With r²SCAN + a Boltzmann size-effect model, we obtain for LiCu$_2$Ge (Fm$\bar{3}$m) (single-crystalline, (111) top surface, in-plane current with I ⟂ [10$\bar{1}$], specularity parameter p = 0 at all surfaces) (remark: not checked against measurements; its bulk resistivity comes from a calculation that missed its lab check) an electrical resistivity at T = 295 K for a square cross-section interconnect line with 5 nm width of 25.0 uOhm cm, an electrical resistivity at T = 295 K for a square cross-section interconnect line with 10 nm width of 15.9 uOhm cm and an electrical resistivity at T = 295 K for a square cross-section interconnect line with 20 nm width of 11.4 uOhm cm.
Calculations on the gas-phase reaction AlH2Ph → AlH + C6H6 with transition-state theory on ωB97M(2)//PBE0-D3(BJ) (remark: not checked against measurements) yield a lg(k∞/s⁻¹) at T = 200 °C of -20.3, a lg(k∞/s⁻¹) at T = 300 °C of -14.4 and a lg(k∞/s⁻¹) at T = 400 °C of -10.2.